DFT results

Formula  System  Functional  Remark  Result
GeO2 film on the Ge(001) substrate in model 2  Ge atom (bonded to 1 F at 1.73 Å, 2 O at 1.75 Å and 1 Ge at 2.43 Å; bonded to the added F; 0.9 Å into the amorphous GeO2 from the interface) at a Ge dangling bond (backed by two O and one Ge) with added F (charge 0; 1.7 Å into the amorphous GeO2 from the interface) in a stack  HSE06 hybrid DFT  one small model of the interface  net charge on Ge from ground-state IAO population analysis 1.31 e
diamond(100)-(2×1), with one H on each dimer atom, after adsorbing 7.9 O per nm²  removal of one surface atom as CO2(g), 1.01 nm² cell  HSE06//r2SCAN+rVV10  not checked against measurements; an upper bound  energy of removal at the most favourable site found, using surface ligands where any are needed 2.61 eV